Calculated properties

| compound | symmetry | system | functional | remark | result |
|---|---|---|---|---|---|
| TiMoRe2 | Fm-3m | - | PET-OMat-S (machine-learned potential) | without LO-TO splitting | ω_max(Γ) 276 1/cm |
| rhodochrosite (MnCO3) | R-3c | +2% biaxial strain in the (10-10) plane | DFT (PBEsol) | - | net magnetic moment μ 0.00 Bohr magnetons per atom |